First-principles data

Sr2YbAmO6 [P21/c]
functional: r²SCAN
mean atomic volume: 14.8 Å³ per atom

Sc3Mg2Cu [P4/mmm]
functional: r²SCAN
mean atomic volume: 21.4 Å³ per atom

NbSI [F-43m]
functional: r²SCAN+rVV10
mean atomic volume: 25.5 Å³ per atom

ScZrTi [P6̄m2, No. 187]
functional: r²SCAN
mean atomic volume: 21.4 Å³ per atom

ZnInP [R-3m]
functional: r²SCAN
mean atomic volume: 20.9 Å³ per atom

AgRuO₃ [Pmmm, No. 47]
functional: r²SCAN
mean atomic volume: 12.0 Å³ per atom

MgZn₆V₁₂O₂₄ [P1, No. 1]
functional: r²SCAN+U
mean atomic volume: 10.5 Å³ per atom

RbAc2US6 [R3]
functional: r²SCAN+rVV10
mean atomic volume: 31.2 Å³ per atom

La3Pd2Al7 [R-3m]
functional: r²SCAN
mean atomic volume: 20.5 Å³ per atom

BaCeAcN₃ [P2₁/m, No. 11]
functional: r²SCAN
mean atomic volume: 20.0 Å³ per atom

C₁₃H₁₅NO₄S [P2₁, No. 4]
functional: r²SCAN+rVV10
mean atomic volume: 9.3 Å³ per atom

Cu₄AuZn [P6/mmm, No. 191]
functional: r²SCAN
mean atomic volume: 12.9 Å³ per atom